Calculated properties

a-GaZnO (Ga:Zn = 1:5), Zn atom (bonded to 4 O; 2.25 Å from the defect) at interstitial H (charge -1; as a hydroxyl; nearest metals Zn at 2.2 Å, Ga at 2.3 Å, Zn at 2.5 Å, Zn at 2.6 Å and Zn at 2.7 Å) by r2SCAN meta-GGA (remark: not checked against measurements; a learned potential made the glass; metals trap two of the electrons, and in HSE06 such forms are almost never as stable as charge +1; includes a lasting rearrangement of the glass; without the cell's charged background, about 0.2 eV higher per unit of positive charge; with the core hole its sign may differ) => initial-state Zn 1s binding-energy shift (relative to its element's mean in the defect-free film) -0.54 eV, initial-state Zn 1s binding-energy shift (relative to the same atom without the defect) 0.06 eV
ZB gallium arsenide, substitutional W impurity at the Ga site (W<sub>Ga</sub>), with the pure elements as reservoirs by HSE06 hybrid DFT (remark: a hybrid suits this metal reservoir poorly; not checked against measurements) => formation energy with Fermi level in mid gap 3.57 eV, most stable charge with Fermi level in mid gap 1 e, formation energy with Fermi level at valence band top (charge +1) 2.89 eV, formation energy with Fermi level at valence band top (charge 0) 3.79 eV, formation energy with Fermi level at valence band top (charge -1) 5.10 eV
the reaction Si2H6* → SiH3SiH2* + H* on Si-terminated tetragonal MoSi2(112) by optB88-vdW//rev-vdW-DF2 (remark: the same calculation in rev-vdW-DF2 missed its lab check) => activation barrier from the adsorbed reactant 0.50 eV, energy of the transition state relative to the gas-phase reactant 0.03 eV
Cu(111)-mediated dissociation AlH(N(CH<sub>3</sub>)<sub>3</sub>)_ad → Al(N(CH<sub>3</sub>)<sub>3</sub>)_ad + H_ad by optB88-vdW//rev-vdW-DF2 (remark: this method puts whole depositions too far uphill) => reaction energy (each species adsorbed separately) 0.20 eV
the reaction O2* → 2 O* on Ru(10-15) precovered with 5.9 C2H5 per nm², 1.35 nm² cell by RPBE//rev-vdW-DF2 (remark: the layer has a lower arrangement that the search missed; the layer rearranges into a higher form than its reference, and a lower one may exist; the search may have missed a lower arrangement of the layer) => energy of the transition state less that on the clean surface, both relative to the gas 1.51 eV
α-cristobalite SiO2(101) with 4.9 F per nm², etch step (*O)SiF3 + *Si-F → *O-*Si + SiF4(g) (SiF4 leaving, with a neighbour's F; once the site has reacted with 2 HF), 1.63 nm² cell by RPBE//r²SCAN+rVV10 (remark: r2SCAN+rVV10 missed its lab check on desorption) => reaction energy (to the separated products) 2.34 eV, desorption energy of the gaseous product -0.13 eV
gaseous Se(OH)2, name: dihydroxoselenium by binary-encounter-Bethe (BEB) theory on Hartree-Fock orbitals with an ωB97M-V threshold (remark: not checked against measurements) => electron-impact ionization rate coefficient (Maxwellian electrons, kT = 2 eV) 2.5e-16 m³/s, electron-impact ionization rate coefficient (Maxwellian electrons, kT = 3 eV) 1.7e-15 m³/s, electron-impact ionization rate coefficient (Maxwellian electrons, kT = 5 eV) 1e-14 m³/s, electron-impact ionization rate coefficient (Maxwellian electrons, kT = 10 eV) 4.9e-14 m³/s
regular Si-Si bond with added 2 H near the interface of SiO2 on Si(001), 0.2 Å into the amorphous SiO2 from interface 2 by HSE06 hybrid DFT (remark: one site in one model; shallow levels aren't counted) => stable charge across the gap of Si 0.00 e
3C-silicon carbide in F-43m, substitutional K impurity at the Si site (K<sub>Si</sub>) by r²SCAN with HSE06 band edges => zero phonon line (hole capture at charge 0) 1.50 eV, relaxation energy (hole capture at charge 0) 0.19 eV, mean phonon energy (hole capture at charge 0) 85 meV, lower bound on the Huang Rhys factor (hole capture at charge 0) 2.2, classical barrier to nonradiative capture (hole capture at charge 0) 2.33 eV, emission width at 300 K (hole capture at charge 0) 0.31 eV
gas-phase abstraction Rh(acac)3 + H → Rh(CH3C(O)CHC(CH2)O)(acac)2 + H2, acac: acetylacetonate by PBE0-D3(BJ)//ωB97X-D3(BJ) (remark: the same calculation in ωB97M-V missed its lab check on transition metals' reaction enthalpies) => reaction enthalpy at 298 K -34.5 kJ/mol
Ta(N(CH3)2)N adsorbed on N-terminated ε-TaN(10-11) by r²SCAN+rVV10//rev-vdW-DF2 (remark: the same calculation in rev-vdW-DF2 missed its lab check) => formation energy (against Ta(s), CH4(g), NH3(g) and H2(g)) -0.39 eV
non-crystalline In–Ga–Zn oxide with [In]:[Ga]:[Zn] = 2:1:2, O atom (neighbours In at 2.08 Å (which has 5 O), Ga at 2.11 Å (5 O), In at 2.18 Å (5 O), In at 2.25 Å (6 O)), defect-free, quenched sample 3, 1 eV broadening, energy scale calibrated to ZnO's measured peak by r²SCAN with a full core hole (remark: not checked against measurements; a learned potential made the glass) => peak cross-section of the O K-edge absorption (1st of 2 peaks) 0.88 Mb, peak cross-section of the O K-edge absorption (2nd of 2 peaks) 0.95 Mb
non-crystalline In–Ga–Zn oxide with [In]:[Ga]:[Zn] = 10:1:1, In atom (bonded to 5 O and 1 H; to 5 O without the defect; 2.01 Å from the defect) at interstitial H (charge -1; as H on metal; nearest metals In at 2.0 Å, In at 2.0 Å, In at 2.5 Å, In at 3.0 Å and Zn at 3.1 Å) by LAK on r²SCAN geometries (remark: such values missed their lab check, which had only other elements; a learned potential made the glass; usually not the lowest form at this charge) => quadrupole coupling C_Q of ¹¹⁵In 105 MHz
a free-standing (-111) film of 8 cation layers cut from monoclinic (P21/c) ZrO2, in-plane lattice relaxed, with areas as cut, bare by r²SCAN+rVV10 (remark: not checked against measurements) => effective coordination number in cation layer 1 (counted from the surface, mean of both faces) 5.8, effective coordination number in cation layer 2 (counted from the surface, mean of both faces) 6.8, effective coordination number in cation layer 3 (counted from the surface, mean of both faces) 6.8, effective coordination number in cation layer 4 (counted from the surface, mean of both faces) 6.8
amorphous In-Ga oxide (In:Ga = 1:1), O atom (neighbours Ga at 1.97 Å (which has 5 O), In at 2.13 Å (6 O), In at 2.19 Å (6 O); 2.42 Å from the defect) at interstitial H (charge -1; as H on metal; nearest metals Ga at 1.6 Å, Ga at 2.0 Å, Ga at 2.8 Å, In at 3.2 Å and In at 3.2 Å) by HSE06 on r²SCAN geometries (remark: such values missed their lab check; a learned potential made the glass; usually not the lowest form at this charge) => quadrupole coupling C_Q of ¹⁷O 3.76 MHz, field-gradient asymmetry η 0.27
wurtzite zinc oxide, F at an interstitial site (F<sub>i</sub>), charge -1, no free-carrier scattering, 1e20 defects/cm³ by HSE06 (partly with r²SCAN force constants) + T-matrix and Boltzmann transport (remark: the same calculation in r2SCAN missed its lab check on dopants that give free carriers; the defect's scattering is probably a little low) => mean phonon-defect scattering rate from the force-constant change alone (1.5 THz) 1.7 ns⁻¹, mean phonon-defect scattering rate from the force-constant change alone (2 THz) 4.8 ns⁻¹, mean phonon-defect scattering rate from the force-constant change alone (3 THz) 31 ns⁻¹, mean phonon-defect scattering rate from the force-constant change alone (4 THz) 49 ns⁻¹